- (1 0 0) HfTiGe2Si2 surface [C2], t_film = 6.5 Å: PBE (remark: doubtful: it includes the strain energy of another functional's geometry) surface energy 1.54 J/m2
- Ti2NbVSi8 [C222]: PET-OMAD-S (machine-learned potential) shear modulus (Hill average) 114.7 GPa, Young's modulus (Hill average) 274.4 GPa, highest zone-centre vibration of the computed cell 433.4 cm⁻¹, energy of mixing from TiVSi4 and TiNbSi4 in the F222 structure 0.361 meV/atom
- NaLiGeTeO6 [R3], Sn substituting for Ge (SnGe), substituted fraction x = 1/4: PBEsol calculated widest gap near the Fermi level 2.931 eV, calculated gap between filled and empty levels 2.931 eV
- NbC, film, in (001) orientation,, around 11 angstroms thick, outermost niobium swapped out for hafnium: PBEsol work function 3.42 eV
- AlGa3P4 [P-43m], Cd substituting for Al (CdAl), substituted fraction x = 1/4: PBEsol lattice constant a 5.465 Å, mean distance from the doped site to its 4 nearest neighbours 2.484 Å, change in volume per atom 1.064 %
- In4AlGaP4As2 [C222]: LDA calculated band gap 0.61 eV
- CuZnAsBr [R3m], nanosheet, 2 ML: r2SCAN (remark: doubtful) work function 5.21 eV
- (1 1 1) fluorite-type CoSi2 surface [Fm-3m], t_film = 15.4 Å: PBEsol surface energy 1.70 J/m2